First-principles data

In4Al3As6Sb (Cm), Pb substituting for In (site 1 of 4), 1 in 12 | r2SCAN+rVV10 (remark: doubtful) | total spin moment per cell 0.250 μB | largest atomic spin magnetic moment 0.035 μB
Ti3Ru4Al, (100) film, about 9 Å thick ({110} on the underlying cubic axes), with Ir for the outermost Al | DFT-HSE06 | calculated energy band gap 0.00 eV
Sr₂YAsO₆ (R-3), neutral interstitial Li, 30-atom supercell, elemental reference states | r2SCAN+D3(BJ) | ΔE_f 2.32 eV
Ni2Ge (P-62m) | SOGGA | E_form -0.41 eV per atom; vs experiment: Ni2Ge (Pnma): formation enthalpy -110.1 kJ/mol
ZrV2O7 (Pa-3), W substituting for V, 1 in 8 | DFT-HSE06 (remark: doubtful) | total spin moment per cell 1 μB
Ca₂NiCu (R3m) | DFT-HSE06 (remark: doubtful: it includes the strain energy of another functional's geometry) | E_form -0.07 eV per atom
Hf₃In (P6₃/mmc) | DFT-r2SCAN | E_form -0.16 eV per atom
Y2ZrSb3 (I4/mmm), Pb substituting for Sb (next to 2 Y and 4 Zr), 1 in 15 | DFT-HSE06 | ΔE_sub 0.93 eV